With DFT (PBEsol), we obtain for Ni2IrRuSi8 in P4/mmm, #123 a volume per atom of 14.0 Å³/atom. Calculations on Zn2MgSrGe2 in P-3m1, #164 (-2.4% biaxial strain in the (0001) plane) with DFT (PBEsol) yield a theoretical VBM–CBM gap of 0.00 eV. Calculations on As2SSe2 in R-3m, #166 with HSE06+D3(BJ) yield a volume per atom of 20.6 Å³/atom. Calculations on zinc tin diphosphide (ZnSnP2) in P-4m2, #115 (-0.8% biaxial strain in the (001) plane) with DFT (PBEsol) yield a volume per atom of 22.1 Å³/atom. With PET-OMAD-S (machine-learned potential), we obtain for SrBa2As2 in P-3m1, #164 (remark: without LO-TO splitting) a highest optical phonon frequency at Γ of 144 cm^-1. Calculations on Te2O3F2 in P-1, #2 (-1% biaxial strain in the (001) plane) with r²SCAN+D3(BJ) yield a longest O–X distance (X = first-shell neighbor) of 2.136 angstrom and a lattice strain Δd/d_0 of the (001) planes of 0.430 %. With PET-OMAD-S (machine-learned potential), we obtain for CuAuYSi2 in I-4m2, #119 (remark: without LO-TO splitting) a highest optical phonon frequency at Γ of 480 cm^-1. With HSE12s, we obtain for BeZn2SeTe2 in P3m1 a theoretical VBM–CBM gap of 1.98 eV. Calculations on Ga2In2PAs3 in R3m, #160 with DFT (r2SCAN) yield a lattice parameter a of 4.123 angstrom, a cell length c of 40.66 angstrom, a density ρ of 5.200 g/cm3, an average nearest-neighbor distance of 2.487 angstrom, a minimum distance from In to its nearest neighbors of 2.558 angstrom and a longest In–X distance (X = first-shell neighbor) of 2.639 angstrom. Calculations on Zr5VAu2 in P-4m2 with PET-OMat-S (machine-learned potential) (remark: not the ground state) yield a Voigt–Reuss–Hill shear modulus of 54.68 GPa, a Young's modulus (Voigt–Reuss–Hill average) of 141.4 GPa, a max. Γ phonon freq. (computed cell) of 240.6 cm^-1, a mixing enthalpy with respect to Pm-3n V3Au and Pm-3n Zr3Au of 40.23 meV atom⁻¹, a Voigt-Reuss-Hill Poisson ratio ν_VRH of 0.293 and a polycrystalline longitudinal elastic wave velocity v_l of 4.480 km/s. With DFT (r2SCAN), we obtain for ordered Ga0.5Al0.5N in R-3m, #166 (at 1.5 GPa) a frequency of the lowest Γ-point optical mode (negative values denote imaginary frequencies) of 194.3 cm^-1. Calculations on Ga4InP2As3 in R3m, #160 (at 3 GPa) with hybrid DFT (HSE06) yield a lattice parameter a of 3.967 angstrom, a cell length c of 48.69 angstrom, a density ρ of 5.108 g/cm3, an average nearest-neighbor distance of 2.394 angstrom, a minimum distance from P to its nearest neighbors of 2.332 angstrom and a longest P–X distance (X = first-shell neighbor) of 2.475 angstrom. With hybrid DFT (HSE06), we obtain for AgCu3Cl4 in I-42m, #121 a density ρ of 4.181 g/cm3, an average nearest-neighbor distance of 2.393 angstrom, a lattice parameter a of 5.612 angstrom, a cell length c of 11.11 angstrom and a mean distance d_avg of the 4 nearest atoms from the Cu site of 2.367 angstrom. With DFT (LDA), we obtain for ScCsS2O8 in P-3m1, #164 (remark: doubtful) a m_h* (harmonic average over directions) of 2.876 m0. With PBEsol+D3(BJ), we obtain for AlB4N5 in I-4, #82 a m_h* (harmonic average over directions) of 0.591 m0. With DFT (r2SCAN), we obtain for AlZnRhIr in F-43m, #216 (-1.6% biaxial strain in the (110) plane) a density of states within about 0.2 eV of the Fermi energy of 0.231 states/eV per atom, an average electron speed at the Fermi level of 9.767 10⁵ m/s, an energy relative to the unstrained structure of 9.657 meV atom⁻¹ and an avg. in-plane stress (+ = tension) of -7.522 GPa. With PET-OMat-S (machine-learned potential), we obtain for TaHf3O in Pm-3m, #221 (+4.5% uniaxial strain along [110]) an energy relative to the unstrained structure of 18.60 meV atom⁻¹ and a uniaxial normal stress (compression negative) of 7.360 GPa. Calculations on γ′-trinickel aluminide in Pm-3m, #221 (+1.6% biaxial strain in the (001) plane) with hybrid DFT (HSE06) yield a volume per atom of 11.2 Å³/atom. Calculations on RaP2O6 in P-31m, #162 (on the lattice of RaAs2O6) with DFT (PBEsol) (remark: without LO-TO splitting) yield a highest optical phonon frequency at Γ of 785 cm^-1. With hybrid DFT (HSE06), we obtain for AuCaAs in P-6m2, #187 (+1.5% uniaxial strain along [1-100]) a density of states within about 0.2 eV of the Fermi energy of 0.189 states/eV per atom, an average electron speed at the Fermi level of 4.724 10⁵ m/s, an energy relative to the unstrained structure of 1.638 meV atom⁻¹ and a uniaxial normal stress (compression negative) of 1.508 GPa. With DFT (r2SCAN), we obtain for FeTi4S4 in I4/m, #87 a density ρ of 4.408 g/cm3, an average nearest-neighbor distance of 2.447 angstrom, a lattice parameter a of 9.212 angstrom, a cell length c of 3.334 angstrom, a Ti–neighbour distance averaged over the 5 closest atoms of 2.463 angstrom and a Fe–neighbour distance averaged over the 5 closest atoms of 2.569 angstrom. With DFT (r2SCAN), we obtain for Au2CaSrAs2 in Imm2, #44 a Ca–neighbour distance averaged over the 12 closest atoms of 3.287 angstrom. With DFT (PBEsol), we obtain for HgBaSe2 in Amm2, #38 (+2% uniaxial strain along [100]) (remark: doubtful) a static dielectric constant of 15.3. With DFT (r2SCAN), we obtain for Hg3SeTe2 in I-4m2, #119 (-0.75% uniaxial strain along [100]) a volume per atom of 33.4 Å³/atom.